When EuNiAmSbO6 (space group F-43m, no. 216) is calculated with r2SCAN+U, the distance between the nearest antimony and oxygen atoms is 1.95 angstrom, the distance between the nearest nickel and oxygen atoms is 2.01 angstrom, the distance between the nearest americium and oxygen atoms is 2.80 angstrom and the distance between the nearest europium and oxygen atoms is 2.80 angstrom.

We ran r2SCAN meta-GGA on ScRuB4 (space group Pbam, no. 55) and found that its NN B–B separation is 1.69 angstrom, its distance between the nearest ruthenium and boron atoms is 2.20 angstrom and its distance between the nearest scandium and boron atoms is 2.54 angstrom.

We ran r2SCAN meta-GGA on MnPd9Sn2 (space group P4/mmm, no. 123) and found that its distance between the nearest manganese and palladium atoms is 2.76 angstrom, its NN Pd–Pd separation is 2.76 angstrom and its distance between the nearest palladium and tin atoms is 2.81 angstrom.

We ran r2SCAN+rVV10 on C7H8CuIN2O2 (space group P-1, no. 2) and found that its distance between the nearest nitrogen and hydrogen atoms is 1.01 angstrom, its distance between the nearest hydrogen and carbon atoms is 1.08 angstrom, its distance between the nearest carbon and oxygen atoms is 1.22 angstrom, its distance between the nearest nitrogen and carbon atoms is 1.35 angstrom, its NN C–C separation is 1.37 angstrom and its distance between the nearest nitrogen and copper atoms is 1.99 angstrom.

When Rb2Np(PO4)2 (space group P-3) is calculated with r2SCAN+U, the distance between the nearest phosphorus and oxygen atoms is 1.51 angstrom, the distance between the nearest neptunium and oxygen atoms is 2.25 angstrom and the distance between the nearest rubidium and oxygen atoms is 2.80 angstrom.

When C18H4F10N2O (space group P1) is calculated with r2SCAN+rVV10, the distance between the nearest carbon and hydrogen atoms is 1.08 angstrom, the distance between the nearest carbon and nitrogen atoms is 1.29 angstrom, the distance between the nearest carbon and fluorine atoms is 1.32 angstrom and the distance between the nearest carbon and oxygen atoms is 1.36 angstrom.

We ran r2SCAN meta-GGA on Zr5Sn3S (space group P63/mcm) and found that its distance between the nearest zirconium and sulfur atoms is 2.63 angstrom, its distance between the nearest zirconium and tin atoms is 2.98 angstrom and its NN Zr–Zr separation is 2.99 angstrom.

When ScAuSi (space group Pnma) is calculated with r2SCAN meta-GGA, the distance between the nearest gold and silicon atoms is 2.50 angstrom and the distance between the nearest scandium and silicon atoms is 2.79 angstrom.